Simulation summary

[r2SCAN] TlCuZrS3 [Cmcm]: rms displacement along one axis at 298 K (Tl) = 0.185 Å, rms displacement along one axis at 298 K (Cu) = 0.117 Å, rms displacement along one axis at 298 K (Zr) = 0.095 Å, rms displacement along one axis at 298 K (S) = 0.096 Å
[r²SCAN+rVV10] TlSmSe2 [R-3m]: mean phonon frequency (Tl) = 44 cm-1, mean phonon frequency (Sm) = 105 cm-1, mean phonon frequency (Se) = 126 cm-1